First-principles data

ωB97X-D3(BJ) gives gaseous Bi(OMe)2 (name: dimethoxobismuth) a net Hirshfeld charge on the Bi atom of 0.51 e, a Hirshfeld charge on each methoxy ligand of -0.26 e, a Hirshfeld spin on Bi of 0.87 and a Hirshfeld spin population ρ<sub>s</sub> of each OCH₃ ligand of 0.07.

r²SCAN+rVV10 predicts that MoCl<sub>5</sub> on amorphous SiO<sub>2</sub> with 4.1 OH/nm² (molecularly adsorbed at 0.69 per nm²) (remark: one small patch, and a learned potential made the glass; the surface is metastable, as it has a lower form) has an adsorption-induced deformation energy of the surface of 0.33 eV, an adsorbate preparation energy of 0.52 eV, an interaction energy of the strained adsorbate and surface in the distortion/interaction analysis of -1.88 eV, a nonlocal dispersion contribution to the adsorption energy of -0.32 eV, a change in zero-point energy upon adsorption of 0.02 eV and a highest harmonic vibrational frequency of the adsorbate of 409 cm⁻¹.

HSE06 (partly with r²SCAN force constants) + T-matrix and Boltzmann transport predicts that As on P's site in zinc-blende GaP (F-43m) (neutral, 1e20 defects/cm³) (remark: the same calculation in r2SCAN missed its lab check) has a 200 K lattice thermal conductivity of 106 W/mK, a 400 K lattice thermal conductivity of 54.3 W/mK and a 600 K lattice thermal conductivity of 36.4 W/mK.

r²SCAN-D4//ωB97X-D3(BJ) gives a gas-phase ligand-exchange intermediate (reactants MoO<sub>2</sub>F<sub>2</sub> + AlH<sub>3</sub>, products MoH(O)<sub>2</sub>F + AlH<sub>2</sub>F) (spin singlet, original and newly formed bonds coexisting) (remark: not checked against measurements) an enthalpy relative to the separated reactants at 298 K of -129.0 kJ/mol.

rev-vdW-DF2 predicts that the surface reaction CC(CF<sub>3</sub>)O_ads → CF<sub>3</sub>CO_ads + C<sub>ads</sub> over Rh(211) has a C–C separation in the transition state of the bond undergoing scission of 2.11 Å, a magnitude of the imaginary frequency at the transition state in the rigid-slab approximation of 346 cm⁻¹, a transition-state net Bader charge of the adsorbate of -0.82 e and a ZPE correction to the forward barrier of -0.06 eV.

r²SCAN+rVV10 predicts that a Mo atom (in MoO2; bonded to 2 O, and to 2 Ir of the surface) of the adsorbed product of the step MoO2Cl* → MoO2* + Cl* (earlier: MoO2Cl2 dissociates at its bond to Cl) on clean Ir(111) surface (surface coverage 0.98 nm⁻²) (remark: the product may have lower forms) has a Mo-O bond length (min) of 1.69 Å, a longest Mo–O bond of 1.81 Å, a shortest Mo–Ir_surf bond distance of 2.47 Å, a longest Mo–Ir bond length to the surface of 2.48 Å and a Δz above the uppermost heavy atom of the adsorbate-free surface of 2.1 Å.

r²SCAN+rVV10 predicts that rutile-structured TiO<sub>2</sub> with Ti-site Si substitution (1 in 8 f.u.) (epitaxial (110) film fully strained on IrO<sub>2</sub>, monoclinic Cm phase) (remark: not checked against measurements; for one orientation of the dopants) has an average bond length at the Ti sites of 1.928 Å, a minimum bond length around Ti of 1.778 Å, an effective coordination number of Ti of 4.9, a largest Ti displacement magnitude u<sub>max</sub> from ideal positions of 0.29 Å, an average bond length at the Si sites of 1.765 Å and a minimum bond length around Si of 1.700 Å.

PBEsol on r²SCAN+rVV10 geometries gives a vacancy of O at the 180° domain wall on (010) in polar orthorhombic (Pca21) HfO2 (with the tetragonal pattern kept and the polar layers in register, at -1% biaxial strain across the polar axis, charge +2, defect at (0.25, 0.75, 0.25) of the non-polar parent's cell, 3-fold O site, one defect per 53 Å² of wall) (remark: not checked against measurements; the wall slides freely from some places; the wall is held partway through a step, so it depends on the defects' spacing; uncorrected for its images' field, which can attract the wall) an E<sub>b</sub> to the domain wall (positive if attractive) of 0.591 eV.

r²SCAN+rVV10 gives a neutral Ga atom on Si's site in 4H-SiC(0001) covered by adsorbed hydrogen (cell area 0.98 nm²) (remark: a state is metallic, and so sensitive to the k-mesh; charges from the smooth valence density) a Bader charge of the Ga atom (in the third atomic layer) of 1.26 e and a Bader charge of the Ga atom (in the fifth atomic layer) of 1.25 e.

ωB97M-V//ωB97X-D3(BJ) gives gaseous Y(iPr-fmd) (name: (N,N'-diisopropylformamidinato)yttrium) a cation relaxation energy (E<sub>relaxed</sub> − E<sub>neutral</sub> geometry) of -0.12 eV.

r²SCAN molecular dynamics predicts that one impact of a neutral 25 eV Ar atom on Si(100)-(2×1), with one Cl on each dimer atom (incident along the normal, on a line that passes 1.91 Å from Si 1.2 Å below the top and 0.14 Å from Si 2.5 Å below the top, slab at 0 K, depths below the host's highest atom, negative above it) (remark: the slab is thin for this impact; one trajectory, not a mean) has a depth of the incident particle at 557.2 fs of 3.27 Å.

harmonic transition-state theory on RPBE//rev-vdW-DF2 predicts that the reaction RhH(PF3)3* → RhH(PF3)2* + PF3* on Si-terminated MnP-type RhSi(011) (axes b < a < c) has a log10 k<sub>fwd</sub> (s⁻¹) at 200 °C of 7.1, a log10 k<sub>fwd</sub> (s⁻¹) at 300 °C of 8.0, a log10 k<sub>fwd</sub> (s⁻¹) at 400 °C of 8.6 and a log10 of the backward rate constant in site⁻¹ s⁻¹ at 300 °C and unit coverages of 2.4.

DFT-PBEsol gives polar o-ZrO<sub>2</sub> with 6.25% of the cations replaced by Lu and 1.56% of the O sites left vacant as compensation (single-domain (001) epitaxial film at 0% in-plane biaxial strain, single Zr<sub>30</sub>Lu<sub>2</sub>O<sub>63</sub> SQS, 1 ∥ long axis, 3 ∥ polarization defined relative to the fluorite phase) (remark: not checked against measurements) a piezoelectric charge constant d<sub>33</sub>,f of a clamped film, perpendicular to the film plane of -3.69 pm/V.

DD-PBE0 gives interstitial oxygen in amorphous indium gallium zinc oxide (In:Ga:Zn = 2:1:2) (at a site where it rests at charge 0 as a peroxide ion, with O bonded to Ga at 1.98 Å, In at 2.24 Å, and O bonded to Zn at 1.95 Å, Zn at 1.99 Å, Fermi level at the conduction band minimum, against ½O2) (remark: a learned potential made the glass; not checked against measurements, and a related check on crystals missed; one site in one model) a ΔE<sub>f</sub> (charge 0) of 0.82 eV and a ΔE<sub>f</sub> (charge -2) of -1.58 eV.

r²SCAN ΔSCF on r²SCAN+rVV10 geometries predicts that a C atom (bonded to H and 2 C, and to Ru of the surface) of intact adsorbed MgCp2 on Ru(0001), with a quarter layer of O in hcp hollows (2×2) (coverage 0.99 per nm²) (remark: not checked against measurements; partly dissociated, with a bond stretched by over 18%) has a core-level C 1s binding-energy shift (relative to C bonded to H, 2 C and Mg in gaseous MgCp2, after adding the adsorbate-free surface's work function) of -1.30 eV, an initial-state part of the C 1s shift (relative to C bonded to H, 2 C and Mg in gaseous MgCp2, after adding the adsorbate-free surface's work function) of 1.21 eV and a final-state (screening) part of the C 1s shift (relative to C bonded to H, 2 C and Mg in gaseous MgCp2, after adding the adsorbate-free surface's work function) of -2.51 eV.

HSE06 on r²SCAN geometries predicts that an In atom (bonded to 6 O; 3.72 Å from the defect) at an O vacancy holding one H (charge +1; as H on metal; the missing O was bonded to 4 In; nearest metals In at 1.9 Å, In at 2.2 Å, In at 2.3 Å, In at 2.5 Å and In at 3.7 Å) in a-In<sub>2</sub>O<sub>3</sub> (remark: such values missed their lab check, which had only other elements; a learned potential made the glass) has a ¹¹⁵In quadrupolar coupling constant C_Q of -138 MHz.